Calculated properties

r2SCAN predicts that a dilute Cm solute in AgAu<sub>2</sub> (Immm) has a heat of solution of Cm on Ag's site of -1.70 eV, a heat of solution of Cm on Ag's site at saturation of 1.01 eV, a change of volume by one atom of Cm on Ag's site of 12.5 Å³ and a binding energy of Cm on Ag's site with a vacancy of 0.37 eV.